SrNiC2 (Amm2, #38) (at 300 K) was studied in r2SCAN meta-GGA, where its lattice thermal conductivity (a) equals 12 W/(m K), its lattice thermal conductivity (b) equals 17 W/(m K) and its lattice thermal conductivity (c) equals 18 W/(m K). Ge 3d5/2 in phenacite-type germanium nitride was studied in HSE06 hybrid DFT, where its binding energy from the valence band top equals 29.17 eV. La2CuP2O (C2/m, #12) was studied in r2SCAN meta-GGA, where its rms displacement at 298 K (La, a) equals 0.077 Å, its rms displacement at 298 K (La, b) equals 0.073 Å, its rms displacement at 298 K (La, c) equals 0.075 Å, its rms displacement at 298 K (Cu, a) equals 0.087 Å, its rms displacement at 298 K (Cu, b) equals 0.086 Å and its rms displacement at 298 K (Cu, c) equals 0.099 Å. Within r2SCAN meta-GGA, Ca2TiSn2O8 (C2/m, #12) (at 300 K) is found to have a frequency below which heat is carried (50%) of 61 cm-1 and a frequency below which heat is carried (90%) of 173 cm-1. tetragonal arsenic pentoxide (at 600 K) was studied in r2SCAN meta-GGA, where its lattice thermal conductivity within one 100 nm grain (a) equals 1.6 W/(m K), its lattice thermal conductivity within one 100 nm grain (b) equals 1.6 W/(m K) and its lattice thermal conductivity within one 100 nm grain (c) equals 3.9 W/(m K). Within r2SCAN meta-GGA, LaYS3 (P21/m) is found to have a rms displacement at 298 K (S, a) of 0.093 Å, a rms displacement at 298 K (S, b) of 0.089 Å and a rms displacement at 298 K (S, c) of 0.092 Å. Within r2SCAN + SOC, holes in Sr2ScAlSe5 (Cmc21, #36) is found to have a Seebeck coefficient at 900 K (doping 1e+18 per cm³) of 675 μV/K, a Seebeck coefficient at 900 K (doping 1e+19 per cm³) of 477 μV/K, a Seebeck coefficient at 900 K (doping 1e+20 per cm³) of 284 μV/K and a Seebeck coefficient at 900 K (doping 1e+21 per cm³) of 121 μV/K. rubidium peroxide (Immm, #71) was studied in HSE06 hybrid DFT, where its electronic permittivity equals 2.44, its refractive index equals 1.56, its birefringence equals 0.065, its reflectance below the gap equals 0.048 and its electronic polarisability equals 6.84 Å³ per formula unit.